Computed values

When hexagonal Al₃PdSr₂ in P6₃/mmc is calculated with DFT (r2SCAN), the plasma energy is 3.62 eV, the square root of the mean-square Fermi velocity is 5.22 ×10⁵ m/s, the resistivity–mean free path product (ρλ) is 20.5 ×10⁻¹⁶ Ω m², the lowest plasma frequency ωp is 3.03 eV, the maximum Drude plasma frequency is 3.88 eV and the ρλ product along the best axis is 17.8 ×10⁻¹⁶ Ω m².
When GdCo4B in P6/mmm is calculated with DFT (r2SCAN), the plasma energy is 3.08 eV, the square root of the mean-square Fermi velocity is 2.90 ×10⁵ m/s, the resistivity–mean free path product (ρλ) is 17.9 ×10⁻¹⁶ Ω m², the lowest plasma frequency ωp is 2.61 eV, the maximum Drude plasma frequency is 3.85 eV and the ρλ product along the best axis is 15.0 ×10⁻¹⁶ Ω m².
We ran r2SCAN+rVV10 on orthorhombic Bi₃ZrSr in Pbcm and found that its plasma energy is 3.60 eV, its square root of the mean-square Fermi velocity is 5.01 ×10⁵ m/s, its resistivity–mean free path product (ρλ) is 24.6 ×10⁻¹⁶ Ω m², its lowest plasma frequency ωp is 0.74 eV, its maximum Drude plasma frequency is 4.64 eV and its ρλ product along the best axis is 15.8 ×10⁻¹⁶ Ω m².
When orthorhombic GaZnCuRh in Pmmm is calculated with DFT (r2SCAN), the plasma energy is 6.12 eV, the square root of the mean-square Fermi velocity is 6.14 ×10⁵ m/s, the resistivity–mean free path product (ρλ) is 8.78 ×10⁻¹⁶ Ω m², the lowest plasma frequency ωp is 5.66 eV, the maximum Drude plasma frequency is 6.67 eV and the ρλ product along the best axis is 8.03 ×10⁻¹⁶ Ω m².
When SrAu2Zn3 in P6/mmm is calculated with DFT (r2SCAN), the plasma energy is 6.51 eV, the square root of the mean-square Fermi velocity is 8.94 ×10⁵ m/s, the resistivity–mean free path product (ρλ) is 11.4 ×10⁻¹⁶ Ω m², the lowest plasma frequency ωp is 5.51 eV, the maximum Drude plasma frequency is 8.14 eV and the ρλ product along the best axis is 7.91 ×10⁻¹⁶ Ω m².
When monoclinic Bi₄RhTe in C2/c is calculated with r2SCAN+rVV10, the plasma energy is 2.78 eV, the square root of the mean-square Fermi velocity is 4.75 ×10⁵ m/s, the resistivity–mean free path product (ρλ) is 32.7 ×10⁻¹⁶ Ω m², the lowest plasma frequency ωp is 1.77 eV, the maximum Drude plasma frequency is 3.24 eV and the ρλ product along the best axis is 25.1 ×10⁻¹⁶ Ω m².
When RhIrCuSn in F-43m is calculated with DFT (r2SCAN), the plasma energy is 5.43 eV, the square root of the mean-square Fermi velocity is 6.92 ×10⁵ m/s and the resistivity–mean free path product (ρλ) is 12.6 ×10⁻¹⁶ Ω m².
When monoclinic PtOs₂La₆Br₃ in C2/m is calculated with r2SCAN+rVV10, the plasma energy is 2.51 eV, the square root of the mean-square Fermi velocity is 4.13 ×10⁵ m/s, the resistivity–mean free path product (ρλ) is 34.8 ×10⁻¹⁶ Ω m², the lowest plasma frequency ωp is 0.84 eV, the maximum Drude plasma frequency is 3.02 eV and the ρλ product along the best axis is 24.3 ×10⁻¹⁶ Ω m².
We ran DFT (r2SCAN) on CaCuGe3 in P2/m and found that its plasma energy is 3.81 eV, its square root of the mean-square Fermi velocity is 6.25 ×10⁵ m/s, its resistivity–mean free path product (ρλ) is 23.1 ×10⁻¹⁶ Ω m², its lowest plasma frequency ωp is 2.10 eV, its maximum Drude plasma frequency is 4.57 eV and its ρλ product along the best axis is 17.1 ×10⁻¹⁶ Ω m².
We ran DFT (r2SCAN) on orthorhombic Ru₅Nb₂ScB₂ in Cmmm and found that its plasma energy is 2.89 eV, its square root of the mean-square Fermi velocity is 3.37 ×10⁵ m/s, its resistivity–mean free path product (ρλ) is 21.3 ×10⁻¹⁶ Ω m², its lowest plasma frequency ωp is 2.25 eV, its maximum Drude plasma frequency is 3.73 eV and its ρλ product along the best axis is 12.9 ×10⁻¹⁶ Ω m².
When HfTe2 in R-3m is calculated with r2SCAN+rVV10, the plasma energy is 1.41 eV, the square root of the mean-square Fermi velocity is 3.97 ×10⁵ m/s, the resistivity–mean free path product (ρλ) is 106 ×10⁻¹⁶ Ω m², the lowest plasma frequency ωp is 0.59 eV, the maximum Drude plasma frequency is 1.68 eV and the ρλ product along the best axis is 78.0 ×10⁻¹⁶ Ω m².
When hexagonal Ni₃Fe₅Y₂B₂ in P6mm is calculated with DFT (r2SCAN), the plasma energy is 2.02 eV, the square root of the mean-square Fermi velocity is 2.25 ×10⁵ m/s, the resistivity–mean free path product (ρλ) is 30.5 ×10⁻¹⁶ Ω m², the lowest plasma frequency ωp is 1.04 eV, the maximum Drude plasma frequency is 2.36 eV and the ρλ product along the best axis is 23.7 ×10⁻¹⁶ Ω m².
When Sc6BiSb3As2 in C2/m is calculated with DFT (r2SCAN), the plasma energy is 2.45 eV, the square root of the mean-square Fermi velocity is 6.00 ×10⁵ m/s, the resistivity–mean free path product (ρλ) is 50.4 ×10⁻¹⁶ Ω m², the lowest plasma frequency ωp is 2.32 eV, the maximum Drude plasma frequency is 2.56 eV and the ρλ product along the best axis is 44.8 ×10⁻¹⁶ Ω m².
When Y8CoAg2 in Cm is calculated with DFT (r2SCAN), the plasma energy is 1.68 eV, the square root of the mean-square Fermi velocity is 2.04 ×10⁵ m/s, the resistivity–mean free path product (ρλ) is 38.2 ×10⁻¹⁶ Ω m², the lowest plasma frequency ωp is 1.31 eV, the maximum Drude plasma frequency is 2.10 eV and the ρλ product along the best axis is 27.3 ×10⁻¹⁶ Ω m².
When monoclinic Sn₂AgSb₂ in C2/m is calculated with r2SCAN+rVV10, the plasma energy is 4.79 eV, the square root of the mean-square Fermi velocity is 8.64 ×10⁵ m/s, the resistivity–mean free path product (ρλ) is 19.6 ×10⁻¹⁶ Ω m², the lowest plasma frequency ωp is 4.34 eV, the maximum Drude plasma frequency is 5.06 eV and the ρλ product along the best axis is 18.3 ×10⁻¹⁶ Ω m².
When cubic Bi₂Au in Fm-3m is calculated with r2SCAN+rVV10, the plasma energy is 6.77 eV, the square root of the mean-square Fermi velocity is 13.6 ×10⁵ m/s and the resistivity–mean free path product (ρλ) is 15.3 ×10⁻¹⁶ Ω m².
We ran DFT (r2SCAN) on Zr6AgSb2 in P-62m and found that its plasma energy is 2.93 eV, its square root of the mean-square Fermi velocity is 3.11 ×10⁵ m/s, its resistivity–mean free path product (ρλ) is 18.7 ×10⁻¹⁶ Ω m², its lowest plasma frequency ωp is 1.72 eV, its maximum Drude plasma frequency is 4.46 eV and its ρλ product along the best axis is 8.36 ×10⁻¹⁶ Ω m².
When Nb4MoRu3 in Pmmm is calculated with DFT (r2SCAN), the plasma energy is 4.42 eV, the square root of the mean-square Fermi velocity is 3.64 ×10⁵ m/s, the resistivity–mean free path product (ρλ) is 10.2 ×10⁻¹⁶ Ω m², the lowest plasma frequency ωp is 3.34 eV, the maximum Drude plasma frequency is 4.97 eV and the ρλ product along the best axis is 8.26 ×10⁻¹⁶ Ω m².
When TiMn2Pd8 in C2/m is calculated with DFT (r2SCAN), the plasma energy is 2.42 eV, the square root of the mean-square Fermi velocity is 2.75 ×10⁵ m/s, the resistivity–mean free path product (ρλ) is 27.2 ×10⁻¹⁶ Ω m², the lowest plasma frequency ωp is 1.92 eV, the maximum Drude plasma frequency is 2.83 eV and the ρλ product along the best axis is 21.6 ×10⁻¹⁶ Ω m².
When tetragonal ZnPdCaSi₂ in I-4m2 is calculated with DFT (r2SCAN), the plasma energy is 5.28 eV, the square root of the mean-square Fermi velocity is 8.46 ×10⁵ m/s, the resistivity–mean free path product (ρλ) is 15.2 ×10⁻¹⁶ Ω m², the lowest plasma frequency ωp is 5.14 eV, the maximum Drude plasma frequency is 5.56 eV and the ρλ product along the best axis is 13.3 ×10⁻¹⁶ Ω m².
When La3Cu3Au2 in Cmcm is calculated with DFT (r2SCAN), the plasma energy is 2.97 eV, the square root of the mean-square Fermi velocity is 3.25 ×10⁵ m/s, the resistivity–mean free path product (ρλ) is 19.4 ×10⁻¹⁶ Ω m², the lowest plasma frequency ωp is 2.37 eV, the maximum Drude plasma frequency is 3.59 eV and the ρλ product along the best axis is 14.1 ×10⁻¹⁶ Ω m².
When orthorhombic Pd₂NbTaB₂ in Amm2 is calculated with DFT (r2SCAN), the plasma energy is 4.35 eV, the square root of the mean-square Fermi velocity is 4.62 ×10⁵ m/s, the resistivity–mean free path product (ρλ) is 13.4 ×10⁻¹⁶ Ω m², the lowest plasma frequency ωp is 2.76 eV, the maximum Drude plasma frequency is 4.98 eV and the ρλ product along the best axis is 10.4 ×10⁻¹⁶ Ω m².
When orthorhombic Zn₆AuAg₅ in Immm is calculated with DFT (r2SCAN), the plasma energy is 8.18 eV, the square root of the mean-square Fermi velocity is 13.1 ×10⁵ m/s, the resistivity–mean free path product (ρλ) is 9.96 ×10⁻¹⁶ Ω m², the lowest plasma frequency ωp is 7.68 eV, the maximum Drude plasma frequency is 8.47 eV and the ρλ product along the best axis is 9.49 ×10⁻¹⁶ Ω m².
We ran DFT (r2SCAN) on tetragonal InNi₉Ge₂ in P4/mmm and found that its plasma energy is 2.37 eV, its square root of the mean-square Fermi velocity is 1.83 ×10⁵ m/s, its resistivity–mean free path product (ρλ) is 20.1 ×10⁻¹⁶ Ω m², its lowest plasma frequency ωp is 2.01 eV, its maximum Drude plasma frequency is 2.54 eV and its ρλ product along the best axis is 17.7 ×10⁻¹⁶ Ω m².